SiCl4 adsorbed on bare ZrN(100), coverage 0.73 per nm², intact by r2SCAN+rVV10 (remark: partly dissociated, with a bond stretched by over 18%; at best metastable, as a reacted form is lower in r2SCAN+rVV10) => shortest bond from adsorbate Si to surface Zr 3.10 Å, shortest bond from adsorbate Cl to surface Zr 2.60 Å, largest change in Si-Cl bond length on adsorption 0.542 Å